Compound & Theory & Remark & Minimum thermal conductivity at 300 K (Cahill-Pohl model) [W/mK] & Cahill-Pohl lower limit to the thermal conductivity at high T [W/mK] & Longitudinal wave velocity [km/s] & Shear wave velocity [km/s] \\
\hline
amorphous 37.9Ta2O5–26.2BaO–20.7GeO2–15.2SiO2 (mol%) & r²SCAN+rVV10 & a learned potential made the glass & 0.67 & 0.72 & 3.76 & 2.07 \\
amorphous Si16Sb12Te49S23 & r²SCAN+rVV10 & a learned potential made the glass; its conductivities tend to be high & 0.24 & 0.24 & 2.19 & 1.18 \\
amorphous Ge50Sb14Si6S30 & r²SCAN+rVV10 & a learned potential made the glass; its conductivities tend to be high & 0.49 & 0.51 & 3.61 & 2.09 \\
amorphous 42.5SiO2–42.5SrO–14.9Al2O3 (mol%) & r²SCAN+rVV10 & a learned potential made the glass & 0.92 & 1.0 & 5.19 & 2.87 \\
amorphous 25.2Na2O–23Al2O3–29.6SiO2–22.2MgO (mol%) & r²SCAN+rVV10 & a learned potential made the glass & 1.1 & 1.3 & 5.83 & 3.33 \\
amorphous La50Bi39Hf11 oxide & r²SCAN+rVV10 & a learned potential made the glass & 0.56 & 0.58 & 3.39 & 1.77 \\
amorphous 52.2SnO2–21.7GeO2–8.7In2O3–17.4ZnO (mol%) & r²SCAN+rVV10 & a learned potential made the glass & 0.98 & 1.1 & 5.29 & 2.73 \\
amorphous 78.6La2O3–21.4SiO2 (mol%) & r²SCAN+rVV10 & a learned potential made the glass & 0.70 & 0.76 & 4.40 & 2.20 \\
amorphous Ge13Se50Te37 & r²SCAN+rVV10 & a learned potential made the glass; its conductivities tend to be high & 0.23 & 0.24 & 2.11 & 1.12 \\
amorphous Si67H25C8 (density 2.216 g/cm³) & r²SCAN+rVV10 & a learned potential made the glass; the alloy has partly unmixed & 1.2 & 1.5 & 7.52 & 4.28 \\
amorphous Ge32Sb15Te53 & r²SCAN+rVV10 & a learned potential made the glass; its conductivities tend to be high & 0.27 & 0.28 & 2.41 & 1.32 \\
amorphous C57Si24B13H6 at 2.002 g/cm³ & r²SCAN+rVV10 & a learned potential made the glass & 1.5 & 2.1 & 9.09 & 5.44 \\
amorphous As37Ag5S58 & r²SCAN+rVV10 & a learned potential made the glass; its conductivities tend to be high & 0.36 & 0.37 & 2.74 & 1.47 \\
amorphous 63.2SiO2–31.6CaO–5.3Al2O3 (mol%) & r²SCAN+rVV10 & a learned potential made the glass & 1.0 & 1.2 & 5.69 & 3.18 \\
amorphous Si46N28B15C11 (density 2.865 g/cm³) & r²SCAN+rVV10 & a learned potential made the glass & 1.6 & 2.4 & 10.0 & 5.77 \\
amorphous Si17Te70Se13 & r²SCAN+rVV10 & a learned potential made the glass; its conductivities tend to be high & 0.23 & 0.23 & 2.15 & 1.15 \\